Relaxed structures from a DFT study of the aqueous cleavage of the Al-Sb bond of AlCl2(H2O)-SbH2 (a cluster model of AlSb) by water; 3 further explicit waters, hydrolysis

They can include metastable forms and fragments. Learned potentials proposed many of the starting structures.

The reactants' complex (1 Al, 2 Cl, 12 H, 5 O and 1 Sb atoms, singlet), relaxed in B3LYP-D4 in a continuum of water:
21
pbc="F F F"
O 0.576 1.077 1.281
Al 1.891 1.426 0.053
Cl 1.66 3.561 -0.332
Cl 3.739 1.086 1.167
Sb 1.692 -0.192 -2.046
O -2.086 -0.239 -1.244
O -0.674 -2.414 -0.197
O 0.419 -1.366 2.097
O -1.824 1.701 0.614
H -0.384 1.359 1.057
H 0.517 0.126 1.648
H 0.46 0.761 -2.781
H 2.916 0.646 -2.919
H -1.524 0.071 -1.973
H -1.613 -1.028 -0.892
H -1.149 -3.259 -0.157
H 0.061 -2.564 -0.816
H -0.19 -1.487 2.843
H -0.007 -1.824 1.331
H -2.474 1.569 1.322
H -2.007 0.99 -0.058

The products' complex (1 Al, 2 Cl, 12 H, 5 O and 1 Sb atoms, singlet), relaxed in B3LYP-D4 in a continuum of water:
21
pbc="F F F"
O 1.028 -0.011 -1.885
Al -0.593 -0.634 -1.943
Cl -1.599 -0.13 -3.795
Cl -0.738 -2.763 -1.593
Sb 1.236 -1.286 1.999
O -0.726 2.415 0.341
O -1.481 0.164 -0.591
O 1.859 1.889 -0.17
O -2.498 -1.12 1.419
H 1.632 -0.181 -2.621
H -1.706 -1.45 1.882
H 2.224 -1.69 0.657
H 2.18 0.111 2.338
H 0.259 2.343 0.197
H -1.016 3.171 -0.193
H 2.197 -2.24 3.059
H -1.208 1.093 -0.238
H 2.229 1.436 0.604
H 1.617 1.159 -0.801
H -2.991 -1.917 1.168
H -1.906 -0.358 0.167

An intermediate (1 Al, 2 Cl, 12 H, 5 O and 1 Sb atoms, singlet), relaxed in B3LYP-D4 in a continuum of water:
21
pbc="F F F"
O -0.967 0.916 0.365
Al -0.966 -0.493 1.465
Cl -2.79 -1.602 1.279
Cl -0.566 0.117 3.476
Sb 3.446 -0.03 1.035
O 0.297 -2.061 -1.709
O 0.629 0.74 -1.607
O -2.725 2.801 0.258
O 0.409 -1.493 0.857
H -1.664 1.654 0.331
H -0.349 0.916 -0.463
H 3.107 1.114 -0.225
H 4.21 -1.073 -0.115
H -0.535 -2.435 -2.044
H 0.999 -2.632 -2.061
H 0.537 -0.216 -1.819
H 1.502 0.799 -1.167
H -3.633 2.457 0.284
H -2.664 3.4 1.02
H 1.371 -1.069 0.944
H 0.353 -1.809 -0.101

An intermediate (1 Al, 2 Cl, 12 H, 5 O and 1 Sb atoms, singlet), relaxed in B3LYP-D4 in a continuum of water:
21
pbc="F F F"
O -1.213 -1.545 0.929
Al -0.847 0.312 0.395
Cl -3.069 0.704 0.091
Cl -0.729 0.991 2.571
Sb 1.541 -3.226 -0.997
O -0.404 2.057 -0.287
O 1.778 3.241 0.526
O -0.754 -0.328 -1.489
O 1.036 -0.107 0.412
H -2.133 -1.851 0.851
H -0.645 -2.244 0.524
H 0.497 -2.761 -2.306
H 0.153 -3.8 -0.124
H -1.109 2.724 -0.262
H 0.445 2.506 0.029
H -1.614 -0.414 -1.934
H 1.988 2.97 1.435
H 2.55 2.969 0.003
H -0.262 -1.163 -1.671
H 1.326 -1.009 0.026
H 1.465 -0.026 1.281

A reactant or product on its own (1 Al, 2 Cl, 4 H, 1 O and 1 Sb atoms, singlet), relaxed in B3LYP-D4 in a continuum of water:
9
pbc="F F F"
O -0.178 -0.324 -1.407
Al 0.128 -0.785 0.405
Cl 2.084 -1.737 0.403
Cl -1.398 -2.296 0.731
Sb -0.046 1.401 1.887
H -0.087 -0.965 -2.138
H 0.111 0.547 -1.736
H 0.892 2.291 0.751
H -1.506 1.868 1.105
